Relaxed structures from a DFT study of Al on Si's site next to Sn on Si's site in Si (Fd-3m)

They can include metastable forms and reference structures, such as a clean host or a free molecule. Learned potentials proposed many of the starting structures, and made any amorphous part.

A periodic cell (AlSi214Sn, net moment 1 μB), relaxed in HSE06:
216
Lattice="16.3327 0 0 0 0 16.3327 0 -16.3327 0" pbc="T T T"
Si 0.681 -15.65 0.679
Si 11.572 -15.652 0.675
Si 6.134 -15.648 0.685
Si 3.406 -12.926 0.681
Si 8.85 -12.929 0.678
Si 14.291 -12.933 0.675
Si 0.682 -10.204 0.684
Si 6.126 -10.207 0.682
Si 11.568 -10.211 0.678
Si 3.403 -7.484 0.686
Si 8.846 -7.487 0.682
Si 14.287 -7.496 0.685
Si 0.68 -4.766 0.682
Si 6.123 -4.764 0.686
Si 11.565 -4.767 0.682
Si 3.405 -2.041 0.682
Si 8.843 -2.043 0.684
Si 14.289 -2.042 0.679
Si 4.769 -14.286 2.039
Si 10.211 -14.29 2.036
Si 15.652 -14.289 2.038
Si 2.046 -11.559 2.036
Si 7.488 -11.568 2.04
Si 12.929 -11.572 2.036
Si 15.649 -8.85 2.038
Si 4.765 -8.845 2.044
Si 10.207 -8.849 2.04
Si 2.041 -6.123 2.045
Si 7.483 -6.126 2.044
Si 12.925 -6.13 2.039
Si 4.762 -3.402 2.045
Si 10.198 -3.407 2.036
Si 15.65 -3.404 2.039
Si 2.043 -0.678 2.039
Si 7.489 -0.678 2.038
Si 12.928 -0.681 2.038
Si 3.405 -15.646 3.395
Si 8.843 -15.648 3.393
Si 14.289 -15.65 3.399
Si 0.679 -12.911 3.384
Si 6.125 -12.926 3.402
Si 11.568 -12.929 3.398
Si 3.403 -10.203 3.404
Si 8.846 -10.207 3.402
Si 14.287 -10.204 3.393
Si 0.68 -7.495 3.393
Si 6.122 -7.483 3.406
Si 11.565 -7.486 3.402
Si 3.398 -4.759 3.409
Si 8.842 -4.764 3.404
Si 14.285 -4.766 3.395
Si 0.677 -2.038 3.396
Si 6.134 -2.041 3.393
Si 11.55 -2.04 3.384
Si 2.045 -14.262 4.734
Si 15.651 -11.553 4.748
Si 15.643 -6.144 4.744
Si 12.901 -3.406 4.735
Si 4.783 -0.672 4.744
Si 10.192 -0.68 4.748
Si 7.489 -14.286 4.758
Si 12.928 -14.289 4.76
Si 4.765 -11.563 4.762
Si 10.208 -11.569 4.76
Si 2.041 -8.843 4.766
Si 7.483 -8.845 4.763
Si 12.925 -8.85 4.759
Si 4.759 -6.12 4.768
Si 10.202 -6.126 4.762
Si 2.032 -3.393 4.768
Si 7.482 -3.402 4.766
Si 15.651 -0.679 4.758
Si 11.546 -15.651 6.102
Si 0.675 -15.605 6.082
Si 6.132 -15.646 6.122
Si 3.405 -12.923 6.122
Si 8.846 -12.926 6.121
Si 14.29 -12.907 6.102
Si 0.68 -10.206 6.123
Si 6.123 -10.203 6.124
Si 11.565 -10.207 6.121
Si 3.398 -7.479 6.129
Si 8.842 -7.484 6.124
Si 14.285 -7.493 6.122
Si 0.672 -4.789 6.099
Si 6.118 -4.759 6.129
Si 11.562 -4.766 6.122
Si 3.428 -2.033 6.099
Si 8.845 -2.041 6.123
Si 14.244 -2.036 6.082
Si 15.517 -3.5 7.388
Si 2.139 -0.545 7.388
Si 4.793 -14.262 7.482
Si 10.204 -14.288 7.481
Si 15.646 -14.256 7.458
Si 2.042 -11.566 7.485
Si 7.492 -11.559 7.482
Si 12.927 -11.565 7.481
Si 10.198 -8.853 7.482
Si 4.762 -8.843 7.487
Si 15.65 -8.849 7.484
Si 12.901 -6.154 7.482
Si 2.032 -6.121 7.496
Si 7.482 -6.123 7.487
Si 4.76 -3.393 7.496
Si 10.205 -3.403 7.485
Si 7.488 -0.678 7.484
Si 12.895 -0.674 7.458
Si 8.848 -15.65 8.846
Si 14.238 -15.599 8.757
Si 0.682 -12.927 8.846
Si 6.143 -12.911 8.848
Si 11.552 -12.913 8.843
Si 3.405 -10.206 8.847
Si 8.843 -10.204 8.846
Si 14.289 -10.209 8.846
Si 6.134 -7.495 8.847
Si 11.55 -7.504 8.848
Si 8.845 -4.766 8.847
Sn 0.72 -2.081 8.807
Si 11.566 -2.043 8.846
Si 3.446 -15.605 8.852
Si 0.677 -7.492 8.85
Si 3.428 -4.789 8.855
Si 14.243 -4.806 8.853
Si 6.131 -2.038 8.85
Si 2.07 -14.256 10.215
Si 7.489 -14.289 10.208
Si 12.913 -14.274 10.187
Si 4.779 -11.553 10.209
Si 10.199 -11.56 10.208
Si 15.654 -11.568 10.206
Si 7.489 -8.85 10.211
Si 12.928 -8.85 10.208
Si 2.043 -8.849 10.21
Si 4.783 -6.144 10.217
Si 10.192 -6.14 10.209
Si 15.651 -6.13 10.209
Si 7.488 -3.404 10.21
Si 12.895 -3.431 10.215
Si 4.769 -0.679 10.209
Si 10.207 -0.682 10.206
Si 2.139 -3.5 10.343
Al 15.491 -0.52 10.369
Si 11.582 -15.662 11.56
Si 0.771 -15.599 11.622
Si 6.128 -15.65 11.572
Si 3.426 -12.907 11.57
Si 8.852 -12.933 11.569
Si 14.3 -12.944 11.56
Si 0.681 -10.209 11.571
Si 6.134 -10.204 11.573
Si 11.572 -10.214 11.569
Si 3.405 -7.493 11.575
Si 8.843 -7.495 11.573
Si 14.288 -7.489 11.572
Si 0.675 -4.806 11.617
Si 6.132 -4.766 11.575
Si 11.545 -4.787 11.57
Si 14.237 -2.132 11.623
Si 3.445 -2.036 11.616
Si 8.848 -2.042 11.571
Si 4.767 -14.288 12.933
Si 10.218 -14.298 12.923
Si 15.673 -14.274 12.947
Si 2.046 -11.565 12.933
Si 7.491 -11.572 12.931
Si 12.937 -11.579 12.923
Si 10.211 -8.852 12.931
Si 15.652 -8.85 12.932
Si 4.769 -8.85 12.935
Si 7.488 -6.13 12.935
Si 12.927 -6.129 12.933
Si 10.204 -3.407 12.934
Si 7.489 -0.681 12.932
Si 12.913 -0.702 12.947
Si 2.045 -6.154 12.959
Si 4.793 -3.406 12.959
Si 15.645 -3.431 12.965
Si 2.07 -0.674 12.965
Si 3.426 -15.651 14.314
Si 8.852 -15.652 14.288
Si 14.3 -15.662 14.278
Si 0.685 -12.913 14.309
Si 6.13 -12.929 14.292
Si 11.574 -12.936 14.286
Si 3.406 -10.207 14.295
Si 8.85 -10.211 14.292
Si 14.291 -10.214 14.288
Si 0.679 -7.504 14.31
Si 6.125 -7.486 14.295
Si 11.568 -7.491 14.292
Si 3.405 -4.766 14.298
Si 8.846 -4.767 14.296
Si 14.29 -4.787 14.315
Si 0.682 -2.043 14.294
Si 6.143 -2.04 14.31
Si 11.551 -2.046 14.309
Si 7.491 -14.29 15.649
Si 12.937 -14.298 15.642
Si 10.212 -11.573 15.648
Si 12.929 -8.853 15.649
Si 2.046 -14.288 15.656
Si 4.768 -11.569 15.652
Si 15.653 -11.56 15.661
Si 2.046 -8.853 15.662
Si 7.487 -8.849 15.653
Si 4.765 -6.126 15.658
Si 10.208 -6.129 15.652
Si 15.651 -6.14 15.668
Si 2.042 -3.403 15.655
Si 7.492 -3.407 15.662
Si 12.926 -3.407 15.657
Si 4.779 -0.68 15.668
Si 10.199 -0.681 15.661
Si 15.654 -0.682 15.653

A periodic cell (AlSi214Sn, charge -1), relaxed in HSE06:
216
Lattice="16.3327 0 0 0 0 16.3327 0 -16.3327 0" pbc="T T T"
Si 0.681 -15.652 0.678
Si 11.57 -15.65 0.679
Si 6.132 -15.65 0.683
Si 3.405 -12.929 0.68
Si 8.849 -12.93 0.679
Si 14.29 -12.93 0.679
Si 0.682 -10.202 0.685
Si 6.125 -10.208 0.68
Si 11.569 -10.209 0.679
Si 3.405 -7.485 0.68
Si 8.848 -7.486 0.68
Si 14.289 -7.492 0.683
Si 0.681 -4.765 0.679
Si 6.125 -4.765 0.68
Si 11.568 -4.765 0.68
Si 3.404 -2.042 0.679
Si 8.842 -2.042 0.685
Si 14.291 -2.041 0.678
Si 4.766 -14.289 2.039
Si 10.21 -14.29 2.04
Si 15.652 -14.29 2.039
Si 2.045 -11.562 2.035
Si 7.487 -11.569 2.04
Si 12.929 -11.571 2.04
Si 15.651 -8.852 2.036
Si 4.765 -8.846 2.041
Si 10.208 -8.847 2.04
Si 2.043 -6.125 2.04
Si 7.486 -6.126 2.041
Si 12.928 -6.127 2.039
Si 4.765 -3.403 2.04
Si 10.202 -3.405 2.035
Si 15.652 -3.403 2.039
Si 2.043 -0.68 2.039
Si 7.491 -0.679 2.035
Si 12.93 -0.68 2.039
Si 3.406 -15.65 3.398
Si 14.292 -15.653 3.404
Si 8.843 -15.65 3.395
Si 0.681 -12.916 3.388
Si 6.125 -12.929 3.402
Si 11.57 -12.931 3.402
Si 3.405 -10.207 3.402
Si 8.847 -10.208 3.402
Si 14.289 -10.204 3.395
Si 0.682 -7.502 3.385
Si 6.124 -7.485 3.403
Si 11.568 -7.486 3.402
Si 3.402 -4.762 3.403
Si 8.847 -4.765 3.402
Si 14.289 -4.767 3.398
Si 0.68 -2.041 3.4
Si 6.142 -2.043 3.385
Si 11.556 -2.041 3.388
Si 2.04 -14.272 4.743
Si 15.653 -6.154 4.734
Si 12.912 -3.401 4.743
Si 4.793 -0.681 4.734
Si 7.488 -14.289 4.761
Si 12.93 -14.291 4.764
Si 4.764 -11.569 4.763
Si 10.209 -11.57 4.762
Si 15.651 -11.558 4.751
Si 2.043 -8.848 4.763
Si 7.486 -8.846 4.762
Si 12.928 -8.849 4.761
Si 4.763 -6.123 4.764
Si 10.208 -6.125 4.763
Si 2.04 -3.401 4.763
Si 7.487 -3.404 4.762
Si 10.197 -0.679 4.751
Si 15.654 -0.682 4.765
Si 6.129 -15.65 6.121
Si 11.554 -15.657 6.11
Si 0.683 -15.622 6.1
Si 3.404 -12.929 6.124
Si 8.847 -12.929 6.123
Si 14.296 -12.915 6.11
Si 0.681 -10.208 6.123
Si 6.125 -10.207 6.122
Si 11.568 -10.208 6.123
Si 3.401 -7.484 6.126
Si 8.846 -7.485 6.122
Si 14.289 -7.49 6.121
Si 0.673 -4.803 6.085
Si 6.124 -4.762 6.125
Si 11.568 -4.764 6.123
Si 3.441 -2.034 6.086
Si 8.848 -2.042 6.123
Si 14.261 -2.045 6.101
Si 15.57 -3.504 7.383
Si 2.144 -0.597 7.383
Si 4.785 -14.272 7.487
Si 10.208 -14.288 7.484
Si 15.64 -14.275 7.471
Si 2.04 -11.571 7.487
Si 7.492 -11.562 7.482
Si 12.928 -11.568 7.484
Si 10.202 -8.852 7.482
Si 4.765 -8.848 7.484
Si 15.652 -8.849 7.484
Si 2.04 -6.124 7.487
Si 7.487 -6.125 7.484
Si 12.912 -6.145 7.487
Si 4.764 -3.401 7.487
Si 10.211 -3.4 7.487
Si 7.488 -0.68 7.484
Si 12.914 -0.668 7.471
Si 8.849 -15.652 8.846
Si 3.427 -15.622 8.843
Si 14.225 -15.586 8.8
Si 0.68 -12.935 8.848
Si 6.139 -12.916 8.846
Si 3.404 -10.208 8.846
Si 8.842 -10.202 8.845
Si 14.291 -10.21 8.846
Si 0.68 -7.488 8.847
Si 6.142 -7.502 8.845
Si 11.555 -7.5 8.846
Si 8.848 -4.765 8.845
Si 14.262 -4.787 8.843
Sn 0.679 -2.039 8.849
Si 6.127 -2.041 8.847
Si 11.574 -2.04 8.848
Si 11.542 -12.903 8.851
Si 3.442 -4.802 8.854
Si 2.056 -14.275 10.22
Si 7.488 -14.29 10.208
Si 12.899 -14.26 10.187
Si 4.776 -11.558 10.209
Si 10.192 -11.553 10.208
Si 15.652 -11.572 10.208
Si 7.491 -8.852 10.209
Si 2.043 -8.849 10.208
Si 12.93 -8.848 10.208
Si 4.793 -6.154 10.207
Si 10.197 -6.137 10.209
Si 15.654 -6.122 10.205
Si 7.488 -3.403 10.208
Si 12.914 -3.417 10.22
Si 4.761 -0.682 10.205
Si 10.211 -0.68 10.208
Si 2.144 -3.505 10.29
Al 15.528 -0.557 10.33
Si 6.123 -15.653 11.567
Si 11.578 -15.654 11.567
Si 0.726 -15.587 11.634
Si 3.417 -12.915 11.564
Si 8.848 -12.93 11.57
Si 14.293 -12.939 11.567
Si 0.68 -10.21 11.569
Si 6.131 -10.204 11.571
Si 11.57 -10.209 11.57
Si 3.406 -7.49 11.571
Si 8.843 -7.493 11.571
Si 14.292 -7.484 11.567
Si 0.684 -4.787 11.598
Si 6.129 -4.767 11.57
Si 11.554 -4.778 11.563
Si 14.225 -2.088 11.635
Si 3.427 -2.044 11.599
Si 8.849 -2.041 11.569
Si 4.763 -14.291 12.93
Si 10.213 -14.295 12.925
Si 2.043 -11.568 12.932
Si 7.487 -11.571 12.931
Si 12.934 -11.574 12.925
Si 4.766 -8.849 12.931
Si 10.21 -8.848 12.931
Si 15.652 -8.848 12.93
Si 2.04 -6.145 12.948
Si 7.488 -6.127 12.931
Si 12.93 -6.124 12.93
Si 4.784 -3.401 12.948
Si 10.208 -3.404 12.932
Si 15.64 -3.417 12.945
Si 2.056 -0.668 12.945
Si 7.487 -0.68 12.93
Si 15.673 -14.259 12.961
Si 12.899 -0.7 12.961
Si 3.417 -15.657 14.305
Si 8.848 -15.65 14.29
Si 14.293 -15.654 14.281
Si 0.677 -12.903 14.318
Si 6.125 -12.931 14.29
Si 11.572 -12.932 14.288
Si 3.404 -10.208 14.291
Si 8.849 -10.209 14.291
Si 14.29 -10.209 14.29
Si 0.681 -7.5 14.304
Si 6.125 -7.486 14.291
Si 11.57 -7.486 14.29
Si 3.404 -4.764 14.292
Si 8.847 -4.765 14.291
Si 14.296 -4.777 14.305
Si 0.68 -2.04 14.285
Si 6.139 -2.041 14.304
Si 11.542 -2.037 14.318
Si 7.487 -14.29 15.65
Si 12.934 -14.295 15.647
Si 10.21 -11.571 15.65
Si 12.929 -8.848 15.65
Si 2.04 -3.4 15.649
Si 15.652 -0.68 15.648
Si 2.044 -14.288 15.652
Si 4.765 -11.57 15.651
Si 15.652 -11.553 15.668
Si 2.045 -8.852 15.658
Si 7.487 -8.847 15.651
Si 4.764 -6.125 15.652
Si 10.209 -6.126 15.651
Si 15.651 -6.136 15.663
Si 7.492 -3.405 15.658
Si 12.928 -3.404 15.652
Si 4.776 -0.679 15.663
Si 10.192 -0.68 15.668
